Computed values

We ran r2SCAN on cubic CaN8 (Im-3m) and found that its total magnetic moment per atom is 0.00 μB per atom.
When orthorhombic ReAl3 (Immm) is calculated with r2SCAN, the total magnetic moment per atom is 0.00 μB per atom.
When tetragonal YHfSb (P4/nmm) is calculated with r2SCAN+rVV10, the total magnetic moment per atom is 0.00 μB per atom.
When orthorhombic Na2Sn2O3 (Pmn21) is calculated with r2SCAN, the total magnetic moment per atom is 0.00 μB per atom.